r²SCAN predicts that a (110)-oriented surface of tetragonal ordered Ta₀.₅Nb₀.₅Mn₂Sn [No. 123] has a surface energy of 1.56 J/m2. r2SCAN+rVV10 gives CdZnSb4 [F222] (no spin) a density of 6.30 g/cm³ and a cohesive energy of 2.38 eV/atom. r2SCAN+rVV10 predicts that orthorhombic C₃S₂ [No. 64] has a density of 1.62 g/cm³, an energy above competing phases of 661 meV/atom and a cohesive energy of 5.20 eV/atom. r2SCAN+U gives CrV2O3F3 [Pmn21] a bulk modulus of 170 GPa. r2SCAN with spin-orbit coupling, self-consistent predicts that monoclinic CrPoI [No. 12] has a self-consistent anisotropy constant K in r2SCAN of 6.49 MJ/m³ and a self-consistent anisotropy energy per magnetic atom in r2SCAN of 3.750 meV. r2SCAN+rVV10 gives monoclinic Al₄As₂Se₃ [No. 4] a volume of 24.0 Å³/atom. GGA-PBEsol gives trigonal NbV₃Cr₄Al₄ [No. 164] a largest atomic moment of 1.80 μB, a magnetisation of 0.29 T and a size of the spin polarisation at Fermi level of 1 %. r²SCAN gives orthorhombic Y₄CoSi₂ [No. 62] a volume of 23.3 Å³/atom. r²SCAN gives monoclinic Sc₂Mg₃Co₃ [No. 11] a density of 3.99 g/cm³, an energy above competing phases of 51 meV/atom, a cohesive energy of 3.55 eV/atom and a states at Fermi level of 0.58 per eV per atom. diffusion Monte Carlo on cohesion (with LDA's fixed nodes) predicts that cubic Cs₄SiTe₄ [No. 215] has a cohesive energy by diffusion Monte Carlo of 2.93 eV per atom. r2SCAN+U+rVV10 predicts that monoclinic Fe₂TeI₃ [No. 8] has a volume of 33.4 Å³/atom. r²SCAN predicts that orthorhombic Ti₆MnGe [No. 53] has a formation energy of -0.25 eV/atom. r²SCAN predicts that orthorhombic Sc₂TiO₅ [No. 62] has a theoretical least direct gap of 3.68 eV. r²SCAN predicts that Zn2MoO5 [Pnma] has a density of 4.72 g/cm³, an energy above competing phases of 37 meV/atom and a cohesive energy of 4.71 eV/atom. r2SCAN+DMFT at 600 K with a fixed double counting gives orthorhombic Nb₁₂MoSn₃ [No. 47] a magnetic ions' share of the states at the poorer edge of the gap by DMFT, taken as 0 if there is no gap or a wide band sets it of 0.00 %. HSE06 gives tetragonal MnTiIrO₆ [No. 102] a bulk modulus in HSE06 of 265 GPa, a shear modulus in HSE06 of 111 GPa and a Young's modulus in HSE06 of 293 GPa. r2SCAN+rVV10 gives a (110)-oriented surface of tetragonal KNbMoO₆ [No. 76] an ionization potential of 6.91 eV. r²SCAN gives tetragonal Li₄CoFeS₄ [No. 111] a shear modulus of 35 GPa and a Young's modulus of 86 GPa. r2SCAN+rVV10 predicts that In4Sn3O12 [P-1] (no spin) has a volume of 12.1 Å³/atom. r²SCAN gives tetragonal CaNi₅N₄ [No. 83] a magnetic moment of 0.00 μB/atom. r²SCAN predicts that ScTiMn4 [R3m] has a shear modulus of 70 GPa and a Young's modulus of 149 GPa. r2SCAN+U predicts that cubic TiO [No. 221] has a shear modulus of 102 GPa and a Young's modulus of 261 GPa. r²SCAN predicts that Zr6O2N [Pnnm] has a volume of 16.0 Å³/atom. r²SCAN gives a (110)-oriented surface of orthorhombic LaCo₄Ru [No. 65] a surface energy of 1.81 J/m2.